Computed values

KZnAs in P63/mmc (on the lattice of RbZnAs) was studied in optB88-vdW (remark: doubtful: the gap is so narrow that the bands may be crossed or inverted), where its calculated band gap equals 0.04 eV.

Within PET-MAD-S 1.6 (machine-learned potential), Hg3 Mg1 S4 in R3m, No. 160 (remark: without LO-TO splitting) is found to have a highest zone-center phonon frequency of 354 cm⁻¹.